DFT results

Task: estimate the r2SCAN with HSE06's shift result for glassy Sb₂₄Ge₂₃In₁₅Te₃₈ (remark: a learned potential made the glass).
Answer: refractive index (1550 nm) 5.128